First-principles data

Crystal; Symmetry; Case; Functional; Remark; Work function [eV]
NiCuAl2; Fm-3m; (110) surface, 4.1 Å film; LDA; doubtful; 4.92
Sn₄AgPd (101); P4/mmm; t_film = 3.8 Å; HSE06; -; 4.29
Pt₂TaS₂Se₄; Cm; two-dimensional crystal, 2 layers thick; r2SCAN+D3(BJ); doubtful; 4.91
TiSSe; -; sheet; PBEsol; doubtful; 5.54
Pd₂Sc₃ (110); P4/mmm; t_film = 9.2 Å; vdW-DF3-opt2; -; 3.64
Bi₂AuPtBa (010); P2₁/m; t_film = 9.8 Å; HSE06; -; 3.71
Heusler AlPd₂Ti (110); Fm3̄m; t_film = 19.7 Å; SOGGA; -; 4.30
AlHf₂B₆ (101̄0); P6/mmm; t_film = 9.2 Å; mBEEF; -; 4.40